DFT results

* LiHF2 [I4/mcm]: PBEsol volume 7.7 Å³ per atom